clean Mo(110), pivalic acid adsorbed, slab cell with a surface area of 1.12 nm²
functional: r2SCAN+rVV10
nearest-neighbor distance from the molecule's C to surface Mo: 2.17 angstrom
nearest-neighbor distance from the molecule's O to surface Mo: 2.15 angstrom
maximum C-O bond elongation upon adsorption: 20 %
Bader charge of the adsorbate: -1.04 e